First-principles data

[PBEsol] Sr4Ca2SnGeTe8 (space group C2/m): volume = 33.2 Å³ per atom
[optB88-vdW] GeSeTe (space group P3m1): bulk modulus = 52 GPa
[LDA] ferrous selenide (space group P63/mmc) (remark: doubtful: it relaxed to a cell whose proportions differ from the given one's by over 8%): density of states within about 0.2 eV of the Fermi level = 1.211 states/eV per atom, mean Fermi velocity = 2.383 10⁵ m/s, largest spin moment on one atom = 0.000 μB
[r2SCAN] AlTi2C (space group Cmmm): theoretical band gap = 0.00 eV; vs measured: AlTi2C (MAX phase, P63/mmc): band gap = 0 eV (a metal, no gap)
[GFN1-xTB (tight binding)] ordered Si0.5Sn0.5 (space group P3m1): volume = 27.4 Å³ per atom
[PBEsol] MgCd2Te3 (space group P3m1): electron effective mass = 0.09 electron masses
[PBEsol] β-zinc diphosphate (space group C2/m): theoretical smallest direct gap = 4.309 eV
[vdW-DF-cx] TaW2Ga (space group Ama2), on the lattice of TaW2Sn: density of states within about 0.2 eV of the Fermi level = 0.456 states/eV per atom
[RPA@PBEsol] NiCu (space group Pm-3m) (remark: doubtful: it includes the strain energy of another functional's geometry): formation energy = 0.12 eV per atom
[HSE06+D3] mercury(I) azide (space group P21/c), at 0.5 GPa: longest distance from Hg to its first shell of neighbours = 2.171 Å, change in volume = -2.630 %
[r2SCAN] K2BaCd2Te4 (space group C2/m): formation energy = -1.16 eV per atom
[PBEsol] MnAu9Cu2 (space group P4/mmm), at 10 GPa: density of states within about 0.4 eV of the Fermi level = 0.367 states/eV per atom, spin polarisation near the Fermi level = -29.65 %, largest spin moment on one atom = 3.876 μB
[r2SCAN] SrCaIrGaO6 (space group Cm): lattice constant a = 9.487 Å, lattice constant b = 5.477 Å, lattice constant c = 5.548 Å, density = 6.884 g/cm³, mean distance to the nearest neighbour = 2.055 Å, β of the conventional cell = 125.6 °
[HSE06] LuScNb2Si2 (space group Ima2): volume = 19.1 Å³ per atom
[SOGGA11] Au2Ag3 (space group R-3m) (remark: doubtful: it includes the strain energy of another functional's geometry): formation energy = -0.03 eV per atom
[HSE06+D3(BJ)] C4H8Cl2N8Zn (space group P21/c), at 6 GPa: electron effective mass = 1.85 electron masses